Calculated properties

rhombohedral Pt4PdS8 (space group R-3m, No. 166), neutral S vacancy (3-fold site), pure-element reservoirs, 26-atom supercell; DFT-LDA (remark: doubtful: it includes the strain energy of another functional's geometry); formation energy: 2.9 eV
orthorhombic Ag6Cu5Al (space group Amm2, No. 38), neutral Cu vacancy (next to 7 Ag and 5 Cu), pure-element reservoirs, 36-atom supercell; r2SCAN meta-GGA; formation energy: 0.7 eV